Computed values

Mg<sub>2</sub>ZnO<sub>3</sub> (space group Immm, orthorhombic), at 8 GPa by GGA-PBEsol → min. optical phonon freq. at Γ (imag. as negative) 171.4 cm⁻¹, lattice thermal conductivity (κ<sub>xx</sub> + κ<sub>yy</sub> + κ<sub>zz</sub>)/3 at 300 K 24.36 W/(m·K), isotropic average of the lattice thermal conductivity tensor at 300 K in the absence of isotopic disorder 25.18 W/(m·K)
CaAg<sub>3</sub>Zn<sub>2</sub> (space group Cmmm, orthorhombic) by PET-OMAD-S (machine-learned potential) → E<sub>form</sub> -0.2 eV per atom
Al<sub>5</sub>P<sub>2</sub>AsBi<sub>2</sub> (space group I-4m2, tetragonal) by LDA → calculated E<sub>g</sub> 0.4 eV
Fr<sub>6</sub>H<sub>2</sub>BrCl<sub>3</sub> (space group Cm, monoclinic), +3% biaxial strain in the (100) plane, other dimensions held by GGA-PBEsol → energy relative to the unstrained structure 5.172 meV per atom, average of the two in-plane principal stresses (tension taken as positive) 0.639 GPa
HfZr<sub>2</sub>N<sub>3</sub> (space group P-6m2, hexagonal), on the lattice of HfNb2N3 by r²SCAN → 300 K lattice-scattering resistivity in the basal plane 24.12 μΩ-cm, phonon-induced electrical resistivity in the c direction at 300 K 9.335 μΩ-cm, electron-phonon coupling strength λ 0.423, electron mean free path at 300 K 7.946 nm
ScSbSeTe<sub>2</sub> (space group C2/m, monoclinic) by HSE06+D3(BJ) → calculated E<sub>g</sub> 1.0 eV
RbCsAg2Au2P2 (space group C2) by AM05 → electron band mass 0.21 m₀
K<sub>3</sub>Ta<sub>2</sub>BiO<sub>9</sub> (space group P-3m1, trigonal), +1.5% biaxial strain in the (0001) plane by HISS → calculated E<sub>g</sub> 4.0 eV